First-principles data

In experiments on Cu (Fm-3m), the bulk modulus is 140 GPa (293 K, soft). Within EAM (force field), Cu is found to have a bulk modulus K of 138 GPa.
Within PET-OMat-S (machine-learned potential), Pd4GeSi3 in #6 is found to have a bulk modulus K of 137 GPa.
Within MACE-MPA-0 (machine-learned potential), Ag4PdNiSn2 in #6 is found to have a bulk modulus K of 83 GPa.
Within MACE-MPA-0 (machine-learned potential), Co2NiCu in #187 is found to have a bulk modulus K of 188 GPa.
HfZr3N4 in #221 (on the lattice of HfTi3N4) was studied in MACE-MPA-0 (machine-learned potential), where its bulk modulus K equals 499 GPa.
Within PET-OMat-S (machine-learned potential), Mg4S2SeTe in #74 (Imma order with 62% unlike pairs) is found to have a bulk modulus K of 60 GPa.
Within r2SCAN, CuO in P42/mmc is found to have a bulk modulus K of 165 GPa.
Within GFN1-xTB (tight binding), TaMo3S8 in #187 is found to have a bulk modulus K of 55 GPa.
YAs in #225 (on the lattice of YSb) was studied in PBE, where its bulk modulus K equals 33 GPa.
Ni4GeSi3 in #4 was studied in SevenNet-l3i5 (machine-learned potential), where its bulk modulus K equals 169 GPa.
Within PET-OMat-S (machine-learned potential), PtCoB2 in #11 is found to have a bulk modulus K of 250 GPa.
MoSSe in P3m1 was studied in rev-vdW-DF2, where its bulk modulus K equals 50 GPa.
HfTi2N3 in Immm was studied in PET-OMat-S (machine-learned potential), where its bulk modulus K equals 255 GPa.
Within SevenNet-0 (machine-learned potential), HfNbCl6 in #225 is found to have a bulk modulus K of 36 GPa.
Within PBEsol, InAl4N5 in #166 is found to have a bulk modulus K of 242 GPa.
Measurements on In (I4/mmm) find a bulk modulus of 41.1 GPa (300 K). Within BLYP, In in Im-3m is found to have a bulk modulus K of 23 GPa.